First-principles data

Crystal; Space group; Method; Calculated Eg [eV]
trigonal PbMgS₂; P3m1; HSE06@PBE; 1.79